formula & system & theory & remark & log10 of the defect's diffusivity in cm²/s (charge +1, at 100 °C) & log10 of the defect's diffusivity in cm²/s (charge +1, at 200 °C) & log10 of the defect's diffusivity in cm²/s (charge +1, at 300 °C) & log10 of the defect's diffusivity in cm²/s (charge +1, at 400 °C) \\
\hline
interstitial H in a-InGaZnO4 at a reduced density of 5.53 g/cm³ & 168-atom sample no. 7 & HSE06 (relaxed in HSE06) + transition-state theory with r2SCAN prefactors & a learned potential made the glass; the activation energy is too high, to judge by measurements & -16.3 & -13.0 & -10.9 & -9.5 \\
interstitial hydrogen in amorphous indium germanium oxide (In:Ge = 5:1) & 155-atom sample no. 1 & DD-PBE0 + transition-state theory with r2SCAN prefactors & a learned potential made the glass; the activation energy is too high, to judge by measurements on In-Ga-Zn oxides & -12.7 & -10.5 & -9.1 & -8.1 \\
interstitial hydrogen in amorphous indium gallium oxide (In:Ga = 1:2) & 180-atom sample no. 8 & HSE06 (relaxed in HSE06) + transition-state theory with r2SCAN prefactors & a learned potential made the glass; the activation energy is too high, to judge by measurements & -22.1 & -17.6 & -14.7 & -12.7 \\